AuInBr4 (space group P3m1) | PBE+D3(BJ) | formation energy per atom -0.49 eV/atom
Hf3V2Se8Te2 (space group P3m1), +0.75% uniaxial strain along [1-100] | PBE+D3(BJ) | unit cell dimension a 3.643 Å | c-axis lattice parameter 30.05 Å | crystal density 7.364 g/cc | average nearest-neighbour interatomic distance 2.626 Å | d_min(V–first shell) 2.532 Å | distance from V to its farthest first-shell neighbor 2.551 Å
ordered Ge0.375Si0.625 (space group Cm), -1.5% uniaxial strain along [100] | GFN1-xTB (tight binding) | volume 22.6 Å3/atom
LaZnSb2 (space group P4/nmm) | DFT (LDA) | volume 24.9 Å3/atom